Computed values

Q: What does LDA give for Pb<sub>3</sub>Si<sub>2</sub>C (I-4m2)?
A: The average volume per atom is 25.0 Å3/atom.

Q: What does PBEsol give for NaCuH<sub>2</sub>O<sub>2</sub> (C2)?
A: The direction-averaged hole mass m<sub>h</sub> (harmonic mean) is 2.696 mₑ.

Task: estimate the PBEsol result for KCoF<sub>3</sub> (P4/mmm) (uniaxial [100] strain of -3%).
Answer: c-axis length 4.087 Å, D<sub>calc</sub> 3.993 g/cm3, mean nearest-neighbour distance 2.154 Å, distance from potassium to the closest atom in its first coordination shell 2.810 Å, longest K bond length in the first coordination shell 2.881 Å and average lateral strain 1.055 %
Experiment gives unstrained KCoF3 (perovskite, Pm-3m) a density of 3.82 g/cm³.

Task: estimate the LDA result for Na<sub>5</sub>NF<sub>2</sub> (P4/mmm) (under 12 GPa) (remark: doubtful).
Answer: average DOS within approximately ±0.2 eV of the Fermi level 0.051 states/eV per atom

Task: estimate the PET-OMAD-S (machine-learned potential) result for GeSi5N8 (Pm) (+3% uniaxial strain along [010]).
Answer: strain energy 12.30 meV per atom and applied uniaxial stress (σ > 0 for tension) 12.17 GPa

Task: estimate the LDA result for ZrTa<sub>3</sub>Si<sub>4</sub> (Pmm2).
Answer: average DOS within approximately ±0.2 eV of the Fermi level 0.429 states/eV per atom

Task: estimate the PBEsol result for Sn<sub>3</sub>SeTe<sub>2</sub> (P-3m1) (under 2 GPa).
Answer: lattice constant a 4.322 Å, c-axis length 10.51 Å, D<sub>calc</sub> 6.742 g/cm3, mean nearest-neighbour distance 3.027 Å, distance from tellurium to the closest atom in its first coordination shell 3.095 Å and longest Te bond length in the first coordination shell 3.097 Å

Q: What does r2SCAN give for CoCu<sub>3</sub> (R-3m)?
A: The average DOS within approximately ±0.2 eV of the Fermi level is 0.469 states/eV per atom, the average Fermi velocity is 5.745 10⁵ m/s, the degree of spin polarisation around E<sub>F</sub> is -38.41 % and the largest local spin magnetic moment μ<sub>spin</sub> is 1.929 μ_B.

Task: estimate the PBEsol result for TaSiC2 (P3m1).
Answer: average DOS within approximately ±0.2 eV of the Fermi level 0.489 states/eV per atom, average Fermi velocity 3.328 10⁵ m/s, intraband plasma frequency ω<sub>p</sub> (isotropic average) 3.859 eV, bare in-plane plasma frequency ω<sub>p</sub>,ab 3.751 eV, ω<sub>p</sub> ∥ c 4.068 eV and directionally averaged resistivity–mean free path product 13.44 10⁻¹⁶ Ω m²

Q: What does EAM (force field) give for PdPtNi6 (P4/mmm)?
A: The G<sub>Hill</sub> is 67.82 GPa, the Hill Young's modulus E<sub>H</sub> is 181.9 GPa, the stiffness matrix element C11 is 242.5 GPa, the stiffness matrix element C12 is 166.6 GPa, the stiffness matrix element C13 is 164.6 GPa and the stiffness matrix element C33 is 239.9 GPa.

Task: estimate the PBEsol result for ordered Mg<sub>0.4</sub>Zn<sub>0.6</sub>S (R3m).
Answer: CBM effective mass 0.20 mₑ

Q: What does PBE give for ordered Ba<sub>0.5</sub>Sr<sub>0.5</sub>ZrO<sub>3</sub> (Imm2) (+2.4% [001] uniaxial strain, lateral dimensions fixed)?
A: The mean nearest-neighbour distance is 2.236 Å, the distance from barium to the closest atom in its first coordination shell is 2.732 Å and the longest Ba bond length in the first coordination shell is 3.345 Å.